anatase TiO2:Ge (2 Ge_Ti per 8 f.u.) (single quasirandom supercell with C2/m symmetry at zero stress) was studied in r²SCAN+rVV10 (remark: not checked against measurements), where its shortest crystallographic axis length equals 3.741 Å, its median cell edge length equals 3.754 Å, its longest unit-cell edge equals 9.490 Å, its Vf.u. equals 33.31 Å³ and its max. displacement from ideal site equals 0.10 Å.

the gas-phase reaction SeH(OEt) → SeH + OEt was studied in PBE0-D3(BJ) (remark: not checked against measurements), where its bond dissociation enthalpy (BDE) at 298 K equals 201.1 kJ mol⁻¹ and its ΔS_rxn at 298 K and 1 bar equals 155 J/(mol K).

When PtSi (Pnma) is measured, the work function is 4.97 eV. Within RPBE//rev-vdW-DF2, the (011) face of PtSi (Pnma, #62) (outer planes as cut: Pt2/Pt2/Si2/Si2 at depths of 0.0/0.4/1.2/2.2 Å, axes: 5.7 × 3.6 × 6.0 Å) (remark: not checked against measurements) is found to have a workfunction of 4.80 eV.

A hydrogen atom occupying an oxygen lattice site in GaInO4Zn (R3m, #160) (ordered model, O site with 1 Ga and 3 Zn neighbors, q = +1, defect density 1e20 cm⁻³, without phonon-carrier scattering) was studied in PBEsol (partly with r²SCAN force constants) + T-matrix and Boltzmann transport (remark: the same calculation in r2SCAN missed its lab check on dopants that give free carriers; the real, disordered material conducts heat much less well), where its mean phonon-defect scattering rate at 0.5 THz (mass perturbation only) equals 0.00029 ns⁻¹, its mean phonon-defect scattering rate at 1 THz (mass perturbation only) equals 0.0045 ns⁻¹, its mean phonon-defect scattering rate at 1.5 THz (mass perturbation only) equals 0.022 ns⁻¹, its mean phonon-defect scattering rate at 2 THz (mass perturbation only) equals 0.074 ns⁻¹, its mean phonon-defect scattering rate at 3 THz (mass perturbation only) equals 0.72 ns⁻¹ and its mean phonon-defect scattering rate at 4 THz (mass perturbation only) equals 0.93 ns⁻¹.